Calculated properties

formula	symmetry	case	functional	remark	result
Ag	Fm-3m	in shear on (111) along [1-10], other stresses relaxed	DFT (r2SCAN)	this method missed its lab check; so low a stress is rough, and there may be a later peak	ideal shear strength (first maximum of the true stress) 1.49 GPa; τ_ideal/G 0.081
OH-terminated amorphous InGaZnO4 (6.9 OH nm⁻²)	-	band of the O-H stretch of hydrogen-bonded OH bonded to Ga and In (one mode per cell) at the reacting site before the step O-H* + MoO2Cl2 → O-MoO2Cl* + HCl, 1.2 nm² cell	r2SCAN+rVV10	such values missed their lab check in r2SCAN+rVV10; one small patch, and a learned potential made the glass	harmonic wavenumber 3369 cm^-1; harmonic vibrational frequency upon H-to-D isotopic substitution 2458 cm^-1
the aqueous cleavage of the Ge-Ge bond of Ge(OH)-Ge at a corner of a ten-atom cage cut from germanium and capped with H, as on a (111) face (a cluster model of germanium) by OH⁻	-	3 further explicit waters, etchant at 1 mol/L, direct path with no adduct	LC-ωPBE-D3(BJ)/SMD//B3LYP-D4	this method missed its lab check; the vibrations don't confirm a saddle	G_rel of the first TS (Ge-O forming, Ge-Ge breaking) at 25 °C, referenced to the free reactants 88.6 kJ/mol
amorphous multicomponent oxide with In, Ga and Zn cations in a mole ratio of 1:3:6	-	Zn atom (bonded to 4 O; 2.50 Å from the defect) at interstitial H (charge +1; as a hydroxyl; nearest metals Zn at 2.4 Å, Zn at 2.4 Å, Zn at 2.5 Å, Ga at 2.6 Å and Zn at 2.6 Å)	DFT (r2SCAN)	not checked against measurements; a learned potential made the glass; without the cell's charged background, about 0.2 eV higher per unit of positive charge; with the core hole its sign may differ	Zn 1s binding energy shift in the initial-state approximation, relative to the Zn mean in the pristine film -0.17 eV; initial-state Zn 1s core-level binding energy shift relative to the same atom in the defect-free structure -0.14 eV